SrTi(BO3)2 (R-3); r2SCAN meta-GGA; density: 3.73 g/cm³; energy above competing phases: 8 meV/atom; cohesive energy: 6.64 eV/atom
WTeSe (P-3m1); r2SCAN+rVV10; density: 9.35 g/cm³; energy above competing phases: 51 meV/atom; cohesive energy: 4.82 eV/atom
B2AsP (P-4m2); r2SCAN+rVV10; density: 4.21 g/cm³; energy above competing phases: 21 meV/atom; cohesive energy: 5.09 eV/atom
KMnHTe (P3m1); r2SCAN+rVV10; density: 3.60 g/cm³; energy above competing phases: 88 meV/atom; cohesive energy: 2.91 eV/atom
K2Ba4Sn7Sb2O24 (P-1); r2SCAN meta-GGA; density: 5.50 g/cm³; energy above competing phases: 58 meV/atom; cohesive energy: 4.81 eV/atom
NaSbTe2 (Fd-3m); r2SCAN+rVV10; density: 5.37 g/cm³; cohesive energy: 2.76 eV/atom [lab value: NaSbTe2 (cubic, Fm-3m): density 5.24 g/cm³ (calculated from lattice parameters; quenched, metastable)]
rutile-type ZrO2 (P42/mnm); r2SCAN meta-GGA; density: 5.30 g/cm³; energy above competing phases: 62 meV/atom; cohesive energy: 7.47 eV/atom [lab value: ZrO2 (phase not stated): density 6.1 g/cm³ (ceramic, hot isostatically pressed), cohesive energy 7.6 eV per atom]
HfZr2B6 (R-3m); r2SCAN+rVV10; density: 7.77 g/cm³; energy above competing phases: 2 meV/atom; cohesive energy: 7.36 eV/atom; states at Fermi level: 0.09 per eV per atom
CsTlIn2Te4 (C2/c); r2SCAN+rVV10; density: 5.47 g/cm³; energy above competing phases: 41 meV/atom; cohesive energy: 2.96 eV/atom
Sr2Al3 (Fdd2); r2SCAN meta-GGA; density: 3.04 g/cm³; energy above competing phases: 64 meV/atom; cohesive energy: 3.10 eV/atom; states at Fermi level: 0.65 per eV per atom
Lu3Cu6ScIn2O12 (P-31m); r2SCAN+U; density: 6.81 g/cm³; energy above competing phases: 29 meV/atom
Al4SnGeSb4 (R3m); r2SCAN+rVV10; density: 4.48 g/cm³; energy above competing phases: 32 meV/atom; cohesive energy: 3.53 eV/atom
Li3Rh (P6_3/mmc); r2SCAN meta-GGA; density: 3.41 g/cm³; energy above competing phases: 200 meV/atom; cohesive energy: 2.46 eV/atom; states at Fermi level: 0.147 per eV per atom
cubic WO3; r2SCAN+U; density: 7.03 g/cm³; energy above competing phases: 38 meV/atom [lab value: WO3 (P21/c): density 7.16 g/cm³ (crystalline, approximate)]
La2RuOs3 (R-3m); r2SCAN+rVV10; density: 13.83 g/cm³; energy above competing phases: 94 meV/atom; cohesive energy: 6.88 eV/atom; states at Fermi level: 1.08 per eV per atom
CsFe2GeAs (I4mm); r2SCAN meta-GGA; density: 5.27 g/cm³; energy above competing phases: 174 meV/atom; cohesive energy: 3.49 eV/atom; states at Fermi level: 0.35 per eV per atom
LiCuBe6Al (P3m1); r2SCAN meta-GGA; density: 2.93 g/cm³; energy above competing phases: 25 meV/atom; cohesive energy: 3.61 eV/atom; states at Fermi level: 0.21 per eV per atom
In6Te11Se4 (Cm); r2SCAN+rVV10; density: 5.88 g/cm³; energy above competing phases: 24 meV/atom; cohesive energy: 2.94 eV/atom
ilmenite NiTiO3; r2SCAN+U; density: 5.07 g/cm³; energy above competing phases: -7 meV/atom [lab value: density 5 g/cm³ (hexagonal, 298 K)]
Li6Mg2SnS6 (R-3); r2SCAN meta-GGA; density: 2.57 g/cm³; energy above competing phases: 62 meV/atom; cohesive energy: 3.62 eV/atom
Ni3Si (P6_3/mmc); r2SCAN meta-GGA; density: 8.13 g/cm³; energy above competing phases: 31 meV/atom; cohesive energy: 5.06 eV/atom; states at Fermi level: 0.49 per eV per atom [lab value: Ni3Si (Pm-3m): density 7.91 g/cm³ (X-ray)]
CsW3Br3Cl4 (R3); r2SCAN meta-GGA; density: 5.15 g/cm³; energy above competing phases: 23 meV/atom; cohesive energy: 4.12 eV/atom
tetragonal SnP; r2SCAN meta-GGA; density: 5.55 g/cm³; cohesive energy: 3.33 eV/atom; states at Fermi level: 0.242 per eV per atom [lab value: density 5.68 g/cm³ (GeP type, tetragonal, high-pressure phase quenched to ambient, powder X-ray diffraction)]
Ag2ZnSiO4 (I-4); r2SCAN meta-GGA; density: 6.00 g/cm³; energy above competing phases: 13 meV/atom; cohesive energy: 4.51 eV/atom
alpha-Ti3SiC2; r2SCAN meta-GGA; density: 4.51 g/cm³; energy above competing phases: -10 meV/atom; cohesive energy: 6.58 eV/atom; states at Fermi level: 0.36 per eV per atom [lab value: density 4.52 g/cm³ (theoretical density from lattice parameters)]
Sc3TaO7 (C2/m); r2SCAN meta-GGA; density: 4.90 g/cm³; energy above competing phases: 46 meV/atom; cohesive energy: 7.24 eV/atom
AlS (C2/m); r2SCAN meta-GGA; density: 2.11 g/cm³; energy above competing phases: 57 meV/atom; cohesive energy: 4.25 eV/atom
Ag3AuGa4Te8 (P-4); r2SCAN+rVV10; density: 6.30 g/cm³; energy above competing phases: 11 meV/atom; cohesive energy: 3.12 eV/atom
Na2LiMnF5 (Ima2); r2SCAN+U; density: 3.02 g/cm³; energy above competing phases: 49 meV/atom
Rh2PdSi (Pnma); r2SCAN meta-GGA; density: 10.31 g/cm³; energy above competing phases: 54 meV/atom; cohesive energy: 5.43 eV/atom; states at Fermi level: 0.66 per eV per atom
AgAlSe2 (P213); r2SCAN+rVV10; density: 4.98 g/cm³; energy above competing phases: 53 meV/atom; cohesive energy: 3.74 eV/atom [lab value: AgAlSe2 (chalcopyrite, I-42d): density 5.07 g/cm³ (X-ray)]
CaPtTe2Cl2 (P-3m1); r2SCAN+rVV10; density: 5.55 g/cm³; energy above competing phases: 46 meV/atom; cohesive energy: 4.23 eV/atom